Computed values

Nb2Mg3N5 (space group C2/m, no. 12)
functional: DFT-r2SCAN
D_calc: 5.29 g cm⁻³
energy above the convex hull of competing phases: 47 meV per atom
cohesive energy per atom: 5.42 eV atom⁻¹
total DOS at the Fermi energy: 0.14 per eV per atom